First-principles data

Q: What does PBE0-D3(BJ)//ωB97X-D3(BJ) give for the gas-phase dissociative electron attachment e⁻ + AlMe2Br → AlMe2⁻ + Br (remark: not checked against measurements)?
A: The thermochemical threshold E$_{th}$(0 K) is 3.71 eV.